compound & space group & system & theory & remark & result \\
\hline
a-InGaZnO (In:Ga:Zn = 2:1:3) & - & O atom (bonded to 1 In and 3 Zn; 2.64 Å from the defect) at interstitial H (charge -1; as H on metal; nearest metals Ga at 1.6 Å, Zn at 1.9 Å, Zn at 3.1 Å, In at 3.2 Å and In at 3.3 Å) & DFT (r2SCAN) & not checked against measurements; a learned potential made the glass; usually not the lowest form at this charge; includes a lasting rearrangement of the glass; without the cell's charged background, about 0.2 eV higher per unit of positive charge; with the core hole its sign may differ & initial-state O 1s core-level binding energy shift relative to the O average in the defect-free film 0.15 eV; ΔEB(O 1s, initial state) with respect to the same site in the defect-free cell 0.22 eV \\
scandium replacing one aluminum atom in the outermost layer of the (110) surface of IrAl terminated by aluminum and iridium & - & - & r2SCAN+rVV10 on rescaled rev-vdW-DF2 geometries & the same calculation in rev-vdW-DF2 missed its lab check on pure metals & Sc_Al defect formation energy with chemical potentials from solid Sc and solid Al -0.57 eV; energy of segregation from the corresponding site 4.4 Å deep to this site (negative if favorable) -0.62 eV \\
the reaction SiBr2CH3* → CH3* + SiBr2* on Si-terminated Mo5Si3(110) & - & - & r2SCAN+rVV10//rev-vdW-DF2 & not checked against measurements & energy of reaction with all species adsorbed separately -0.20 eV \\
a-In-Zn-O (cation ratio In:Zn = 2:1) & - & O atom (bonded to 4 In; 3.45 Å from the defect) at interstitial H (charge -1; as a hydroxyl; nearest metals In at 2.2 Å, In at 2.5 Å, Zn at 2.5 Å, In at 2.9 Å and Zn at 3.2 Å) & DFT (r2SCAN) & such values missed their lab check; a learned potential made the glass; it may ionize in a larger cell; metals trap two of the electrons, and in HSE06 such forms are almost never as stable as charge +1 & C_Q (e²qQ/h) of ¹⁷O 2.41 MHz; ηQ 0.77 \\
β2(2×4) reconstruction of otherwise bare GaAs(001) & - & reaction PH3(g) + Cl* → PH2* + HCl(g) (exchange with a surface group; the molecule's H atom bonds to the surface group's Cl atom, and the rest of the molecule stays on the surface) at a surface Ga atom at the trench's edge, a neighbouring As bears H, 2.55 nm² cell & HSE06-D3(BJ)//r2SCAN+rVV10 & not checked against measurements; a higher saddle may lie on the way; the barrier may be largely the molecule's release from another site & barrier height referenced to the adsorbed state 2.16 eV; transition state energy with respect to the isolated reactants 1.06 eV; reverse barrier from the adsorbed products 0.46 eV \\
tetragonal ZrAl₃ & I4/mmm, No. 139 & unsupported 1.94-nm-thick nanosheet with (001) faces, made, D023 structure, 13 atomic layers, both faces Al-terminated and cut 2.14 Å above the next Al/Zr layer, 300 K, current along [110] & PBEsol + non-self-consistent spin-orbit coupling on rescaled r2SCAN geometries & not checked against measurements & ballistic conductance divided by width (Gb/W) 12.8 G₀/nm; ballistic conductance per unit cross-sectional area 0.513 ×10¹⁵ S/m²; specific ballistic conductance (G/A) divided by its bulk value 1.18; relative conductivity σ/σ_bulk (constant-τ approximation, same τ for both) 1.01 \\
Sc at the coincidence-site-lattice interface Cu(111)/bcc Ta(110) & - & one solute atom per 0.78 nm², matched at 14:10 surface cells, rotated by 10.2°, Ta strained by 3.1% and -2.7% & DFT (r2SCAN) & this method missed its lab check; an idealized interface, with no sites tried inside the Ta; the conductor would break within itself first & Rice-Wang embrittlement energy per solute atom, signed negative for embrittlers and positive for cohesion enhancers, solute ending up on the Cu fracture surface -0.23 eV; change in work of separation per unit area (solute on the Cu fracture surface) -0.05 J/m² \\
a bilayer of HfSSe (Se-Hf-S from the bottom) on HfS2 sliding from AbC AbC to AbC BcA stacking & - & sites lettered from the bottom, anions in capitals, strained to a common lattice & DFT (LDA) & not checked against measurements; the LDA lacks long-range dispersion & interlayer binding energy in AbC AbC stacking 13.17 meV/Å² \\
orthorhombic Mo₂C & Pbcn, No. 60 & ζ-Fe2N-type structure, axes a < c < b, in tension along [001], other stresses relaxed & DFT (r2SCAN) & - & frequency of the softest non-translational phonon mode in a small supercell under 10% tensile strain (negative values denote imaginary modes) 2.70 THz; frequency of the softest non-translational phonon mode in a small supercell under 12.5% tensile strain (negative values denote imaginary modes) 1.83 THz \\
3C-SiC & F4̄3m, No. 216 & N(C)-Vac(Si), 3C polytype, charge -1, spin 1, about C3v symmetry, nucleus: C with 4 Si at 1.87 to 1.91 Å, 2.97 Å from the atom with the most spin, mean of 3 alike & hybrid DFT (HSE06) & - & principal ¹³C hyperfine coupling constant of smallest magnitude 4.04 MHz; intermediate-magnitude principal value of the ¹³C hyperfine tensor 4.10 MHz; A(¹³C) principal value (largest in magnitude) 8.19 MHz; core-polarization correction to the ¹³C Fermi-contact hyperfine coupling -1.28 MHz \\
a-In-Ga-O (cation ratio In:Ga = 2:1) & - & O atom (bonded to 3 In and 1 Ga; 2.67 Å from the defect) at an O vacancy holding one H (charge +1; as H on metal; the missing O was bonded to 2 In and 1 Ga; nearest metals In at 1.9 Å, Ga at 2.0 Å, In at 2.5 Å, In at 3.4 Å and In at 3.4 Å) & LAK on r2SCAN geometries & such values missed their lab check; a learned potential made the glass & C_Q (e²qQ/h) of ¹⁷O 2.26 MHz \\
SiH₃OCH₃_ad → CH₃O_ad + SiH₃_ad on ZrSi₂(021) (Si-term., c < a < b) & - & - & harmonic transition-state theory on optB88-vdW//rev-vdW-DF2 & the same calculation in rev-vdW-DF2 missed its lab check on barriers & log10(k1/s⁻¹), forward step, T = 200 °C 11.4; log10(k1/s⁻¹), forward step, T = 300 °C 11.7; log10(k1/s⁻¹), forward step, T = 400 °C 12.0; log10 of the reverse rate constant in s⁻¹ at 300 °C, per site at unit coverages -0.9; log10 γ at 300 °C, γ = reaction probability per gas-surface collision -0.3 \\
Al(EtCp)I2 adsorbed on Al-terminated Ni2Al3(10-11) & - & - & rev-vdW-DF2 & this method missed its lab check; an adsorbate's ring lies on the surface, and has nearly left its metal; some starts fell apart, so it may be short-lived & binding energy to the surface (negative if bound) -2.92 eV; ΔEf [Al(s), CH₄(g), HI(g), H₂(g) reference] 2.01 eV \\
Si & - & Te(Si)-Te(Si), charge +1, spin 1/2, about C3v symmetry, nucleus: Te with 3 Si at 2.56 to 2.57 Å, part of the defect, 2.56 Å from the atom with the most spin & PBEsol on HSE06 geometries & probably depends on the cell's size; the isotropic part lacks core polarization; in a test radical the isotropic part was over 25% off the all-electron value & ¹²⁵Te isotropic hyperfine coupling constant A_iso -1352 MHz; anisotropic ¹²⁵Te hyperfine constant b (A∥ = a + 2b) -32.1 MHz \\
reaction Ni(CH2CHCH2)(Cp)* → Ni(CH2CHCH)(Cp)* + H* on Si-terminated NiSi2(111) precovered with 7.8 Cl per nm² & - & 1.15 nm² cell & r2SCAN+rVV10//rev-vdW-DF2 & the same calculation in rev-vdW-DF2 missed its lab check on clean surfaces' barriers; the surface itself rearranges; the layer rearranges into a higher form than its reference, and a lower one may exist & ETS − EIS, with the adsorbed reactant as initial state 2.25 eV; ETS relative to the gas-phase reactant 1.52 eV \\
GaN & - & Be(Ga)-Fᵢ, charge -1, spin 1/2, about Cs symmetry, nucleus: Ga with 4 N at 1.92 to 1.96 Å, 1.92 Å from the atom with the most spin, mean of 2 alike & DD-PBE0 on HSE06 geometries & the isotropic part lacks core polarization & A_iso(⁶⁹Ga) -46.4 MHz; b(⁶⁹Ga) (axial hf term, A∥ = a + 2b) 0.97 MHz \\
OH adsorbed on Si-terminated Mo₃Si(110) precovered with 17.7 O per nm² & - & 1.35 nm² cell & RPBE//rev-vdW-DF2 & the same calculation in rev-vdW-DF2 missed its lab check on clean surfaces; the surface itself rearranges; the layer rearranges into a lower form than its reference; the layer has a lower arrangement that the search missed; may include a further rebuilding of the surface & formation energy w.r.t. H₂O(g) + H₂(g) -2.35 eV; change in E_ads with respect to the pristine surface (positive = less strongly bound) -1.82 eV \\
isolated V adatom on V(110) & - & - & transition-state theory on r2SCAN+rVV10 with PBEsol's prefactor & this method missed its lab check on barriers; functionals disagree on its spin; the slab's magnetism may be an artefact & adatom hop rate per path along the easy diffusion direction at 25 °C 2.1e+10 s⁻¹; adatom hop rate per path along the easy diffusion direction at 100 °C 5.5e+10 s⁻¹ \\
ferroelectric LiTaO3 & R3c & interstitial Ru & DD-RSH-CAM & a lower state may be missing; this method missed its lab check on levels & ZPL energy for electron capture by the +4 charge state 3.55 eV; E_rel (e⁻ capture at q = +4) 0.96 eV; average vibrational quantum for electron capture by a centre of charge +4 78 meV; lower bound on the Huang–Rhys factor S for electron capture in charge state +4 12.3; classical NMP barrier (e⁻ capture, initial charge state +4) 1.73 eV; emission maximum assuming radiative electron capture by a center of charge +4 2.58 eV \\
α-quartz SiO₂(0001) surface with 9.7 geminal silanols/nm² & - & band of the symmetric Hf-Cl stretch of Cl bonded to Hf (one mode per cell) at the reacting site after the step O-H* + HfCl4 → O-HfCl3* + HCl, 1.4 nm² cell & DFT (PBEsol) & the product may have lower forms & average length of the bonds undergoing the stretching vibration 2.350 Å \\
R3m phase of InGaZnO₄ with lead impurities occupying 6.25% of the zinc lattice sites (7.7×10²⁰ per cm³) & - & crystal with Ga and Zn in separate layers, periodic array of neutral dopants, at the undoped r2SCAN lattice, site symmetry m, no spin-orbit coupling & DFT (r2SCAN) & not checked against measurements & shift of the valence band maximum on doping, referenced to the host atomic cores -0.041 eV; spectral weight PKm(k) of the valence band edge state 92 %; percentage contribution of lead to the valence band maximum (VBM) 0.2 % \\
cubic TiN & Fm3̄m, No. 225 & brittle cleavage along a (100) sheet of W solutes occupying Ti lattice sites, 2.79 W per nm² or 1 per 4 primitive cells of the plane, neutral cell, cut between atomic planes 2.12 Å apart, with Ti and N outermost on both sides & PBEsol on rescaled r2SCAN geometries & not checked against measurements; may be of another magnetic state & change in work of separation per W solute atom vs. the undoped crystal, without surface relaxation 0.20 eV; ideal cleavage strength (rigid separation, estimated at the opening where the r2SCAN stress peaks) 35.6 GPa; relative change in peak traction compared with the pure crystal, estimated at the r2SCAN peak opening 6.0 % \\
the gas-phase insertion Ti(CH3)Cl3 + SiF2 → Ti(SiF2CH3)Cl3 & - & - & transition-state theory with Eckart tunneling on r2SCAN-D4//ωB97X-D3(BJ) & the same calculation in ωB97M-V missed its lab check on rates; may be far slower at low pressure & log10 k at 100 °C (high-pressure limit, k in cm³ molecule⁻¹ s⁻¹) -15.1; log10 k at 200 °C (high-pressure limit, k in cm³ molecule⁻¹ s⁻¹) -14.9; log10 k at 300 °C (high-pressure limit, k in cm³ molecule⁻¹ s⁻¹) -14.8; log10 k at 400 °C (high-pressure limit, k in cm³ molecule⁻¹ s⁻¹) -14.7 \\
the reaction Ru(cymene)(chd)* → Ru(cyclo[CH2CHCHCHCHCH])(cymene)* + H* on Ru(0001) precovered with 5.7 CO per nm² & - & 1.59 nm² cell, chd: 1,3-cyclohexadiene, cymene: p-cymene & harmonic transition-state theory on r2SCAN+rVV10//rev-vdW-DF2 & the same calculation in rev-vdW-DF2 missed its lab check on clean surfaces' barriers; any barrier to entering the layer is left out; may be too fast, as any rise to the separated fragments isn't counted & log10 of the reactive sticking probability at 300 °C, assuming no blocking by the layer 0.0 \\